Calculated properties

Formula, Space group, Theory, Remark, Electrons' thermal conductivity at 600 K by DMFT [W/(m K)]
cubic MnPt7, Fm-3m, r2SCAN+DMFT at 600 K with a fixed double counting, with mostly assumed scattering, 99.9